Simulation summary

At the PBE level, pyrargyrite Ag3SbS3 (at 1.5 GPa) (remark: doubtful) shows a direction-averaged optical dielectric constant of 9.722 and a static refractive index n(0) averaged over directions of 3.118. Experiment gives Ag3SbS3 (pyrargyrite, R3c) at ambient pressure a refractive index of 3.1 (at 589 nm).
At the PBEsol+D3(BJ) level, PbSb2O6-type SrSb2O6 in P-31m shows a computed min. direct gap of 2.948 eV.
According to RPBE, rhombohedral Mg2SiGeO6 in R3 (remark: doubtful: it includes the strain energy of another functional's geometry) has a formation energy of -2.13 eV per atom.
According to PBEsol, orthorhombic ordered NiGe0.5Si0.5 in Pmn2_1 ((010) in-plane biaxial strain of +2%) has a V/N of 12.7 Å^3/atom.
According to MACE-MPA-0 (machine-learned potential), cubic ordered Hf0.25Zr0.75N in Pm-3m has a formation energy of -1.76 eV per atom.
At the r2SCAN level, stannite-type GaZn2CuS4 (uniaxial strain ∥ [001]: +2%) shows an average electron effective mass of 0.19 m0.
At the revPBE+D3 level, rhombohedral ordered Ga0.5Al0.5N in R-3m shows a V/N of 8.9 Å^3/atom.
According to SCAN, cubic SnInNi2 in Fm-3m ((001) in-plane biaxial strain of -1%) has an electronic density of states near the Fermi level (within about 0.2 eV) of 0.325 states/eV per atom and a Fermi-surface average of vF of 8.062 10⁵ m/s.
At the WC level, MgZnO2 in P3m1 (+2% biaxial strain in the (0001) plane) shows a total energy per atom referenced to zero strain of 5.240 meV atom⁻¹ and a mean in-plane normal stress in the tension-positive convention of 3.405 GPa.
According to SevenNet-l3i5 (machine-learned potential), rhombohedral AlY2ScO6 in R3 has a B0 of 156 GPa.
At the PET-MAD-S 1.6 (machine-learned potential) level, Na3YBr6 in Fm-3m shows a V/N of 34.5 Å^3/atom.
At the PET-MAD-S 1.6 (machine-learned potential) level, orthorhombic HfZrSiGe in Pmm2 shows a V/N of 18.4 Å^3/atom.
According to r2SCAN, tetragonal Al4CuRh in P4/mmm (at 5 GPa) has an electronic density of states near the Fermi level (within about 0.2 eV) of 0.411 states/eV per atom.
At the MACE-MPA-0 (machine-learned potential) level, trigonal Pb2Si6CGe7 in P3m1 (at 1.5 GPa) shows a V/N of 22.0 Å^3/atom.
At the HSE06 level, V2O5 in P-1 (+2% biaxial strain in the (100) plane) shows a computed E_gap of 2.99 eV. In the lab, unstrained V2O5 (Pmmn) shows a band gap of 2.1 eV.
According to rev-vdW-DF2, cubic HfCaO3 has an average electron effective mass of 0.51 m0.